{"formula": "TiSiO4", "sg": "No. 187", "xc": "GGA-PBE", "mean atomic volume [Å³ per atom]": 20.9}
{"formula": "Ni3In2Sb2 (nickel indium antimonide)", "sg": "No. 8", "xc": "GGA-PBE", "mean atomic volume [Å³ per atom]": 18.4}
{"formula": "Ag-Au-Co-In compound AgAuCo2In8", "sg": "No. 89", "xc": "PET-OMat-S (machine-learned potential)", "bulk modulus K [GPa]": 65}
{"formula": "NiB", "sg": "Pnma", "xc": "GGA-PBE", "density of states within about 0.2 eV of the Fermi energy [states/eV per atom]": 0.413}